DFT results

[optB88-vdW//rev-vdW-DF2] MoOCl4 adsorbed on Mo(321) precovered with 7.2 CH3 per nm², 1.11 nm² cell (remark: the same calculation in rev-vdW-DF2 missed its lab check on clean surfaces; the layer rearranges into a higher form than its reference, and a lower one may exist; the search may have missed a lower arrangement of the layer): adsorption energy (negative if bound) = -3.03 eV
[r²SCAN+rVV10//rev-vdW-DF2] SiH₄/Rh(211) with 1.7 acac nm⁻² preadsorbed, 1.78 nm² cell, acac: acetylacetonate (remark: the same calculation in rev-vdW-DF2 missed its lab check on clean surfaces; an adsorbed state may be short-lived; only a state on top of the layer, and a chemisorbed one may have been missed; it may split as it lands; the slab's lower magnetic state isn't used): adsorption energy (negative if bound) = -0.27 eV